Simulation summary

With CCSD(T) with measured sublimation enthalpies and rev-vdW-DF2's formation energy of the solid, we obtain for the reaction TiF4(g) + 3 Si2H6(g) → TiSi2(s) + SiF4(g) + 3 H2(g) + 3 SiH4(g) a 298 K reaction enthalpy of -3.16 eV. Calculations on the reaction Rh(C2H4)2(acac)(g) + 16 H2O(g) → Rh(s) + 9 CO2(g) + 47/2 H2(g) (acac: acetylacetonate) with ωB97M(2) with measured sublimation enthalpies (remark: the same calculation in ωB97M-V missed its lab check) yield a 298 K reaction enthalpy of 6.09 eV.